Calculated properties

With r2SCAN+rVV10, we obtain for a 3-atom Co cluster on α-cristobalite SiO2(101) with 4.9 Si-CH3 per nm² (lowest heaped or upright form) a closest Co···Co contact within the cluster of 2.25 angstrom, a nearest-neighbour distance to surface O of 2.04 angstrom, a net atomic charge summed over the cluster, Bader method of 0.06 e, a cluster-projected net spin moment, Hirshfeld scheme of 6.8 μ_B and a cluster/support interaction energy with the isolated cluster kept at its adsorbed geometry (positive for attraction) of 0.99 eV. With r2SCAN+rVV10, we obtain for 2-atom Co cluster on the TiN(111) surface terminated with a monolayer of O substituting for the next N layer (most stable 3D or vertical isomer) (remark: an idealized termination) a closest Co···Co contact within the cluster of 2.14 angstrom, a nearest-neighbour distance to surface O of 2.06 angstrom, a net atomic charge summed over the cluster, Bader method of 0.82 e, a cluster-projected net spin moment, Hirshfeld scheme of 4.9 μ_B and a cluster/support interaction energy with the isolated cluster kept at its adsorbed geometry (positive for attraction) of 2.63 eV. Calculations on a cluster of 4 Co atoms on the bare GaN(101̄0) surface (most stable 3D or vertical isomer) with r2SCAN+rVV10 yield a closest Co···Co contact within the cluster of 2.23 angstrom, a nearest-neighbour distance to surface N of 1.86 angstrom, a net atomic charge summed over the cluster, Bader method of 0.55 e, a cluster-projected net spin moment, Hirshfeld scheme of 8.1 μ_B and a cluster/support interaction energy with the isolated cluster kept at its adsorbed geometry (positive for attraction) of 6.16 eV.